First-principles data

r²SCAN+rVV10 with HSE06 band edges gives Ge on As's site in Sr3SnAs4 (Pnma) (site 8d at 0.13 0.53 0.96, in the growth that favours it most) a formation energy with Fermi level in mid gap of 0.88 eV.
r²SCAN with HSE06 band edges predicts that Si_Al in orthorhombic RuAl2 (Fddd, #70) (under the most favorable growth conditions for the defect) has a formation energy with Fermi level in mid gap of 0.22 eV.